Computed values

At the r2SCAN+D4 level, Br_Se in selenium [No. 152] (with 11.1% bromine) shows a computed E_gap (HOMO-LUMO) of 0.000 eV. According to r²SCAN, the Si2GeSn (11-20) surface [No. 156] (H-terminated 8.1 Å slab) has an ionization energy of 4.89 eV. According to HSE03, Ga3Al3P4As2 [No. 25] has a computed widest gap in the density of states around EF of 1.860 eV and a computed E_gap (HOMO-LUMO) of 1.860 eV. According to PBEsol, the (110) surface of chalcopyrite ZnSnAs2 [I-42d] (6.2 Å film) has a surface energy γ of 0.67 J/m². According to LDA, samarium monotelluride [No. 194] has a cell volume per atom of 31.7 Å^3/atom. According to LAK, Cr6CdGe [No. 200] has a density of electronic states g(E) within roughly 0.4 eV on either side of the Fermi level of 0.722 states/eV per atom. According to SevenNet-l3i5 (machine-learned potential), YAgF4 [No. 166] has a minimum optical phonon frequency ω_min at the Γ point (imaginary modes negative) of 59.54 cm⁻¹. At the rSCAN level, the (10-11) surface of CaMg2Sb2 [P-3m1] (14.2 Å film) shows an electron affinity χ of 4.01 eV. According to PBE, Pb2ZrTiO6 [Pmm2] has a length of lattice vector a of 4.034 Å, a lattice parameter b of 7.987 Å and a lattice constant c of 4.451 Å. According to LAK, the cadmium telluride (110) surface (slab thickness = 9.3 Å) has an ionization energy of 5.54 eV. In the lab, it shows an ionisation energy of 5.78 eV ((110) face, photothreshold). At the LDA level, the (100) surface of MnFeNi2 [I-4m2] (5.2 Å film) (remark: not the ground state; doubtful) shows a WF of 4.95 eV. At the PBEsol level, FePtSi2 [No. 4] shows a K0 of 234 GPa. According to PBEsol, the (001) surface of W2MoSi6 [C222] (19.9 Å film) (remark: doubtful: it includes the strain energy of another functional's geometry) has a surface energy γ of 2.26 J/m². According to SCAN, a 2D sheet of molybdenum diselenide has an electron affinity χ of 4.05 eV. According to HSE06@PBE, the (100) surface of cotunnite (PbCl2) [Pnma] (11.3 Å film) has a computed band-gap energy of 3.87 eV. When bulk PbCl2 (orthorhombic, Pnma) is measured, the band gap is 4.86 eV (5 K, from n=1 and n=2 excitons, assumed hydrogenic, exciton series). According to PBEsol, LiSr2Ge3 [Pnnm] has a length of lattice vector a of 11.01 Å, a lattice parameter b of 11.73 Å, a lattice constant c of 4.562 Å, a density of 4.508 g/cm^3, a mean nearest-neighbour (NN) spacing of 2.770 Å and a minimum nearest-neighbour distance of 2.467 Å. According to MACE-MPA-0 (machine-learned potential), MgZnSe2 [No. 166] has a second-order elastic constant C44 of 29.46 GPa, a polycrystalline Poisson's ratio ν (Hill average) of 0.298, an aggregate compressional wave velocity VP of 4.605 km/s, a S-wave velocity of the polycrystalline material of 2.470 km/s and a ΘD (elastic) of 302.2 K. According to PBEsol, the CoNiCuAl3 (010) surface [No. 38] (slab thickness = 4.1 Å) has a surface energy γ of 1.75 J/m². At the PBEsol level, the (110) surface of Ti2Ag [I4/mmm] (10.4 Å film) shows a density of electronic states g(E) within roughly 0.2 eV on either side of the Fermi level of 1.514 states/eV per atom. At the PBEsol+D3 level, the (11-20) surface of InAlN2 [P3m1] (8.3 Å film) shows an electron affinity χ of 4.25 eV. At the PBE+D3(BJ) level, a 2D sheet of SbTaSe4 [No. 8] (number of layers: 1) shows a WF of 5.36 eV. According to PBE, a slab model of the (0001) surface of silicon nitride (ca. 7 Å thick, outermost nitrogen exchanged for arsenic) has a computed band-gap energy of 1.18 eV. At the LDA level, a slab model of the (10-10) surface of titanium (ca. 14 Å thick, outermost titanium exchanged for niobium) shows a total magnetic moment per atom of 0.00 Bohr magnetons per atom. At the PW91 level, the VCoNiSi3 (11-20) surface [No. 160] (slab thickness = 7.6 Å) (remark: doubtful: it includes the strain energy of another functional's geometry) shows a surface energy γ of 2.08 J/m².